Simulation summary

Q: What does HSE12s give for Ir3Co (space group Pm-3m) (constrained to the Ir3Rh lattice)?
A: The electronic DOS in a window of about ±0.2 eV centered on the Fermi energy is 0.618 states/eV per atom, the electron spin polarization in an energy window around E_F is -19.26 % and the highest spin moment of any atom is 2.558 Bohr magnetons.

Task: estimate the HSEsol result for Hf2C (space group R-3m).
Answer: electronic DOS in a window of about ±0.2 eV centered on the Fermi energy 0.477 states/eV per atom and mean magnitude of the group velocity on the Fermi surface 4.703 10⁵ m/s

Q: What does DFT-PBEsol give for Zr2AuCd (space group P4mm)?
A: The electronic DOS in a window of about ±0.2 eV centered on the Fermi energy is 0.422 states/eV per atom, the mean magnitude of the group velocity on the Fermi surface is 4.568 10⁵ m/s, the Voigt–Reuss–Hill shear modulus is 44.93 GPa, the Young's modulus E in the Hill approximation is 120.0 GPa, the elastic stiffness constant C11 is 155.2 GPa and the elastic stiffness constant C12 is 115.5 GPa.

Task: estimate the DFT-r2SCAN result for LaInAlGe2 (space group P3m1).
Answer: electronic DOS in a window of about ±0.2 eV centered on the Fermi energy 0.355 states/eV per atom

Task: estimate the DFT (LDA) result for Zr2N2Te (space group P6_3/mmc) (P = 10 GPa).
Answer: electronic DOS in a window of about ±0.2 eV centered on the Fermi energy 0.098 states/eV per atom

Q: What does DFT-PBEsol give for Sc4Ir3 (space group R-3m)?
A: The electronic DOS in a window of about ±0.2 eV centered on the Fermi energy is 0.578 states/eV per atom, the Voigt–Reuss–Hill shear modulus is 53.81 GPa, the Young's modulus E in the Hill approximation is 143.0 GPa, the elastic stiffness constant C11 is 212.8 GPa, the elastic stiffness constant C12 is 104.7 GPa and the elastic stiffness constant C13 is 107.3 GPa.

Task: estimate the DFT (LDA) result for Hf2W3 (space group R-3m).
Answer: electronic DOS in a window of about ±0.2 eV centered on the Fermi energy 0.882 states/eV per atom

Task: estimate the DFT-PBEsol result for CaZn2P (space group Cm) (constrained to the CaAu2P lattice).
Answer: electronic DOS in a window of about ±0.2 eV centered on the Fermi energy 0.400 states/eV per atom, mean magnitude of the group velocity on the Fermi surface 5.219 10⁵ m/s, direction-averaged ω_p 3.979 eV and orientationally averaged ρλ figure of merit 18.52 10⁻¹⁶ Ω m²

Task: estimate the DFT-HSE06 result for Ti2ZnSn (space group I-4m2).
Answer: electronic DOS in a window of about ±0.2 eV centered on the Fermi energy 0.461 states/eV per atom and mean magnitude of the group velocity on the Fermi surface 2.749 10⁵ m/s

Task: estimate the r2SCAN+SOC result for MgCdInBi (space group Pmmm) (-2.4% uniaxial strain along [001], other dimensions held).
Answer: electronic DOS in a window of about ±0.2 eV centered on the Fermi energy 0.375 states/eV per atom and mean magnitude of the group velocity on the Fermi surface 9.532 10⁵ m/s

Q: What does MS-PBEl give for ZnSnAs2 (space group R3m)?
A: The electronic DOS in a window of about ±0.2 eV centered on the Fermi energy is 0.054 states/eV per atom.

Task: estimate the HISS result for NbMo7 (space group Cmmm).
Answer: electronic DOS in a window of about ±0.2 eV centered on the Fermi energy 0.412 states/eV per atom